Simulation summary

Compound; Space group; Functional; Finite-temperature volume V at 300 K (DFT-PBEsol, vibrations included) [Å³/atom]
tetragonal Al17BeFe9; No. 107; PBEsol, at 300 K with vibrations; 12.43